Computed values

Calculations on MgNbIrZn (F-43m) with r²SCAN yield a formation energy relative to the convex hull of 67 meV per atom, a cohesive energy (E_coh) of 4.57 eV/atom, a density of 10.17 g/cc and a ΔE_f with SOC of -0.377 eV/atom.
With r2SCAN+U+rVV10, we obtain for Rb2CuBrCl3 (Aea2) a net magnetization of 0.058 T.
Calculations on C10H10CaO8S2 (P-1) with r2SCAN+rVV10 shifted to the HSE06 gap yield a long-wavelength limit of the optical refractive index n_∞ of 1.74, an electronic part of the relative permittivity (ε_el) of 3.04, a RI at 589 nm of 1.80, a long-wavelength birefringence of 0.287, a birefringence at 589 nm of 0.342 and a constringence of 17.
Calculations on 2H-Si with r²SCAN yield an elastic tensor component C11 of 198 GPa, an elastic tensor component C12 of 52.9 GPa, an elastic tensor component C13 of 35.7 GPa, an elastic tensor component C33 of 226 GPa and an elastic tensor component C44 of 53.6 GPa.
Calculations on Sc2CuSi3 (Fmmm) with r²SCAN yield a maximum ρλ over the transport axes of 27.4 ×10⁻¹⁶ Ω m².
With r²SCAN, we obtain for Ca2Pt4CuAl3 (P-4m2) a hyperbolic bandwidth of 0.00 eV and a mean ε2 over 800–2500 nm (interband only, no Drude term) of 50.
With r2SCAN+SOC, we obtain for K3HSe2O8 (C2/c) a r2SCAN band gap with spin-orbit coupling of 4.65 eV.
With r2SCAN+U+rVV10 shifted to the HSE06 gap, we obtain for Tl3Mn2Cl2F5 (I4/mmm) an ordinary-ray index of refraction at a wavelength of 589 nm of 2.02 and a refractive index for 589 nm light polarised parallel to the c-axis of 1.97.